DFT results

formula, symmetry, functional, result
PbTlSeCl, R3m, r²SCAN shifted to the HSE06 gap + spin-orbit coupling, RI (long-wavelength limit) 2.89; high-frequency dielectric constant 8.36; real part of the complex refractive index at 589 nm 3.46; birefringence Δn at long wavelengths 0.004; optical anisotropy Δn (589 nm) 0.072; threshold energy for direct absorption of 1 per micrometer 1.30 eV
Ga2Y4O9, P21/c, r²SCAN shifted to the HSE06 gap, RI (long-wavelength limit) 1.85; high-frequency dielectric constant 3.40; real part of the complex refractive index at 589 nm 1.87; birefringence Δn at long wavelengths 0.025; optical anisotropy Δn (589 nm) 0.026; Abbe value 45